First-principles data

Calculations on an F atom (bonded to Si of the surface; one of 2 alike) of reacted SF6 (split into F3S (on Ge), F (on Ge) and 2 × F (on Si)) on clean p(2×2)-reconstructed Si₀.₅Ge₀.₅(100) surface with asymmetric dimers (adsorption density 0.82 nm⁻²) with r²SCAN+rVV10 (remark: one random arrangement of the alloy; other products may be lower) yield a F–Si(surf) bond length of 1.60 Å and a height above the topmost non-hydrogen atom of the adsorbate-free surface of 1.0 Å.